First-principles data

1. RhCo in I41/amd, (110) surface, 9.0 Å film: DFT-PBEsol near-Fermi-level density of states (DOS, window half-width ≈ 0.2 eV) 1.696 states/eV per atom, spin polarization ratio near the Fermi energy -11.14 %, highest spin magnetic moment among all atomic sites 1.950 μB
2. IrTiSc, film with its surfaces parallel to the (001) planes, about 8 Å thick, orientation given in the ordered crystal's axes, with zirconium in place of the outermost scandium: DFT-r2SCAN near-Fermi-level density of states (DOS, window half-width ≈ 0.2 eV) 0.961 states/eV per atom
3. Ga3ZnY3Ge2(10-10) slab in P-62m, #189, 18.3 Å thick film: DFT-r2SCAN near-Fermi-level density of states (DOS, window half-width ≈ 0.2 eV) 0.332 states/eV per atom
4. ZrTi3N2 in Amm2, (010) surface, 13.9 Å film: DFT (LDA) near-Fermi-level density of states (DOS, window half-width ≈ 0.2 eV) 0.714 states/eV per atom
5. PtNb, film with its surfaces parallel to the (100) planes, thickness ≈ 9 Å, Ti substituted for the outermost Nb: LDA (VWN) near-Fermi-level density of states (DOS, window half-width ≈ 0.2 eV) 1.359 states/eV per atom
6. Mn5Nb4Zr(110) slab in P4/mmm, #123, 8.6 Å thick film: DFT-r2SCAN near-Fermi-level density of states (DOS, window half-width ≈ 0.2 eV) 0.616 states/eV per atom, spin polarization ratio near the Fermi energy -35.20 %, highest spin magnetic moment among all atomic sites 3.185 μB
7. Pd7YSi2(100) slab in I4/mmm, #139, 4.0 Å thick film: DFT-PBEsol near-Fermi-level density of states (DOS, window half-width ≈ 0.2 eV) 0.465 states/eV per atom
8. TiNi4 in I4/m: DFT-r2SCAN near-Fermi-level density of states (DOS, window half-width ≈ 0.2 eV) 1.242 states/eV per atom
9. Ca2Mg3La in P4/mmm, (101) surface, 11.1 Å film: DFT (LDA) near-Fermi-level density of states (DOS, window half-width ≈ 0.2 eV) 1.102 states/eV per atom
10. Ir8Mg in I4/mmm, #139: DFT-r2SCAN near-Fermi-level density of states (DOS, window half-width ≈ 0.2 eV) 0.935 states/eV per atom
11. Bi2PdY(100) slab in P4/nmm, #129, 9.2 Å thick film: vdW-DF3-opt2 (remark: doubtful) near-Fermi-level density of states (DOS, window half-width ≈ 0.2 eV) 0.522 states/eV per atom
12. ZrLaSi(100) slab in P4/nmm, #129, 4.3 Å thick film: DFT-HSE06 near-Fermi-level density of states (DOS, window half-width ≈ 0.2 eV) 0.914 states/eV per atom
13. FeMn3Hf2(10-10) slab in P63/mmc, #194, 12.5 Å thick film: DFT-r2SCAN near-Fermi-level density of states (DOS, window half-width ≈ 0.2 eV) 0.807 states/eV per atom, spin polarization ratio near the Fermi energy -33.95 %, highest spin magnetic moment among all atomic sites 3.931 μB
14. Al3Fe2Mn in P4/mmm, #123: DFT-PBEsol near-Fermi-level density of states (DOS, window half-width ≈ 0.2 eV) 0.922 states/eV per atom, spin polarization ratio near the Fermi energy -68.45 %, polycrystalline shear modulus in the Voigt-Reuss-Hill approximation 99.66 GPa, E_VRH 251.4 GPa, C11 257.6 GPa, C12 132.0 GPa
15. OsCeSi3(100) slab in I4mm, #107, 10.4 Å thick film: DFT-PBEsol near-Fermi-level density of states (DOS, window half-width ≈ 0.2 eV) 1.288 states/eV per atom
16. RhIr2 in I4/mmm, #139: DFT-HSE06 near-Fermi-level density of states (DOS, window half-width ≈ 0.2 eV) 0.728 states/eV per atom, mean carrier speed at the Fermi energy 7.941 10⁵ m/s